First-principles data

At the PBEsol level, AlBiO3 in C2/m (+1% biaxial strain in the (001) plane) (remark: without LO-TO splitting) shows a highest-frequency Γ mode without LO–TO splitting of 635 cm-1.
According to PET-OMat-S (machine-learned potential), Mn$_{4}$Pd$_{4}$Ge in I4/mmm, no. 139 (in the unit cell of Ag$_{4}$Pd$_{4}$Ge) (remark: without LO-TO splitting) has a highest-frequency Γ mode without LO–TO splitting of 212 cm-1.
At the LDA level, TaVPd$_{2}$Al$_{2}$ in P-4m2, no. 115 (remark: without LO-TO splitting) shows a highest-frequency Γ mode without LO–TO splitting of 331 cm-1.
According to HSE06, Sc$_{6}$Sn$_{2}$O in Fm-3m, no. 225 (remark: without LO-TO splitting) has a highest-frequency Γ mode without LO–TO splitting of 374 cm-1.